First-principles data

crystal & case & functional & remark & infrared intensity I⊥ (per cell, field perpendicular to the surface plane) [km/mol] \\
\hline
α-cristobalite SiO2(101) with a single-silanol density of 4.9 nm⁻² & band of the rock of CH3 bonded to Si (mixed with the antisymmetric Si-C stretch of CH3 bonded to Si; the 2nd highest in wavenumber of 3 such; 2 modes per cell) at the reacting site before the step O-SiMe3* + SiH2Cl2 → O-SiH2Cl* + SiMe3Cl (earlier: SiMe3(NMe2) binds at O-H and loses NMe2 as HNMe2), cell area 1.6 nm² & GGA-PBEsol & not checked against measurements & 0.1 \\